DFT results

* grain-boundary diffusion of P along the Σ11 (113)[1-10] symmetric tilt boundary of fcc Ir: RPBE (remark: the same calculation in r2SCAN missed its lab check) ΔE for moving the solute from its most stable bulk Ir site to the segregation site (negative = downhill) -0.88 eV
* migration of phosphorus in the plane of the coincidence interface between Ir(111) and the N-terminated (111) face of TiN, 16:13 supercell match, relative rotation 13.9°, with the strain (0.8% and 0.8%) applied to TiN: PBEsol (remark: the same calculation in r2SCAN missed its lab check; an idealized interface) ΔE for moving the solute from its most stable bulk Ir site to the segregation site (negative = downhill) -2.58 eV